Si: silicon with 1 Al, 1 Si and 1 H added, in charge state +2, structure 6f1d16 by PBEsol => E − E_initial -0.50 eV
HfO2: monoclinic HfO2 with 1 Si and 2 H added, and 1 Hf and 1 O removed, in charge state −2, structure ad9817 by PBEsol => E − E_initial -1.90 eV